Simulation summary

[r²SCAN+rVV10] SiSe (Pnma): shear modulus G = 18 GPa, Young's modulus E = 42 GPa
[r²SCAN+U+rVV10] NiV2O6 (P-1): shear modulus G = 64 GPa, Young's modulus E = 162 GPa
[DFT (r2SCAN)] Ni₅Si₂ (Cccm): shear modulus G = 62 GPa, Young's modulus E = 170 GPa
[r²SCAN+U] MoCoCa₂O₆ (P2₁/c): shear modulus G = 72 GPa, Young's modulus E = 186 GPa
[DFT (r2SCAN)] NiTbGe₂ (Cmcm): shear modulus G = 48 GPa, Young's modulus E = 125 GPa
[r²SCAN+rVV10] CsRbS (P4/nmm): shear modulus G = 7 GPa, Young's modulus E = 19 GPa
[DFT (r2SCAN)] RhPtCa₂O₆ (P2₁/c): shear modulus G = 66 GPa, Young's modulus E = 177 GPa
[DFT (r2SCAN)] TiZr₂C₂ (C2/m): shear modulus G = 120 GPa, Young's modulus E = 293 GPa
[r²SCAN+rVV10] Fe7Al (I4/mmm): shear modulus G = 72 GPa, Young's modulus E = 190 GPa
[r²SCAN+rVV10] RbHCl₂ (I4/mcm): shear modulus G = 8 GPa, Young's modulus E = 21 GPa
[DFT (r2SCAN)] NiThGe₂ (Cmcm): shear modulus G = 63 GPa, Young's modulus E = 162 GPa
[DFT (r2SCAN)] Ti₂ScN₃ (Immm): shear modulus G = 191 GPa, Young's modulus E = 463 GPa